Q: What does DFT-r2SCAN give for Au2Si2Y5 (Cmce, No. 64)?
A: The energy of formation is -0.84 eV/atom.

Q: What does DFT-r2SCAN give for GaSc (Cmcm, No. 63)?
A: The energy of formation is -0.68 eV/atom.

Q: What does DFT-r2SCAN give for Ge3Pt2 (P-4c2, No. 116)?
A: The energy of formation is -0.07 eV/atom.

Task: estimate the r2SCAN+rVV10 result for CaSc2Te4 (P2/m, No. 10).
Answer: energy of formation -1.56 eV/atom

Q: What does DFT-r2SCAN give for Cs2Se3Zr (Cmcm, No. 63)?
A: The energy of formation is -1.64 eV/atom.

Task: estimate the DFT-r2SCAN result for STe4Zn5 (R3m, No. 160).
Answer: energy of formation -0.60 eV/atom

Q: What does DFT-r2SCAN give for Ca2Co12P7 (P-6)?
A: The energy of formation is -0.63 eV/atom.

Q: What does r2SCAN+rVV10 give for AuBi4Rh (C2/m, No. 12)?
A: The energy of formation is -0.10 eV/atom.

Task: estimate the r2SCAN+rVV10 result for Cl6PtTl2 (Fm-3m, No. 225).
Answer: energy of formation -1.04 eV/atom

Q: What does r2SCAN+rVV10 give for AsMgPd3 (Pnma, No. 62)?
A: The energy of formation is -0.43 eV/atom.

Task: estimate the DFT-r2SCAN result for Pd3Si (Pnma).
Answer: energy of formation -0.61 eV/atom
In experiments on it, the formation enthalpy is -253 kJ/mol (298 K).

Task: estimate the r2SCAN+rVV10 result for tetragonal PSn.
Answer: energy of formation -0.05 eV/atom

Q: What does r2SCAN+rVV10 give for ClNdS (P21/c, No. 14)?
A: The energy of formation is -2.56 eV/atom.

Task: estimate the DFT-r2SCAN result for AsCdCsO4 (P21/m, No. 11).
Answer: energy of formation -1.61 eV/atom

Q: What does DFT-r2SCAN give for La2Ni4Si3Zn (P-4m2, No. 115)?
A: The energy of formation is -0.68 eV/atom.

Q: What does HSE06+D3 give for enargite-type Cu3PS4?
A: The energy of formation is -0.39 eV/atom.

Task: estimate the DFT-PBEsol result for Hf3NSn (Cmcm, No. 63).
Answer: energy of formation -1.03 eV/atom

Q: What does DFT-HSE06 give for AlNbO4 (P2/c, No. 13)?
A: The energy of formation is -2.91 eV/atom.

Task: estimate the DFT-r2SCAN result for GeSc3 (Pm-3m, No. 221).
Answer: energy of formation -0.46 eV/atom

Task: estimate the r2SCAN+rVV10 result for AsIrSr (P213, No. 198).
Answer: energy of formation -0.88 eV/atom

Q: What does DFT-r2SCAN give for BaMn3O6 (C2/m)?
A: The energy of formation is -2.30 eV/atom.

Q: What does DFT-r2SCAN give for hcp Sc (P63/mmc, No. 194)?
A: The energy of formation is 0.00 eV/atom.

Q: What does DFT-HSE06 give for GeLi2O3 (C2/c, No. 15)?
A: The energy of formation is -2.02 eV/atom.

Q: What does r2SCAN+rVV10 give for alpha-Al2O3 (R-3c)?
A: The energy of formation is -3.37 eV/atom.
In experiments on Al2O3 (R-3c), the formation enthalpy is -1677 kJ/mol (α).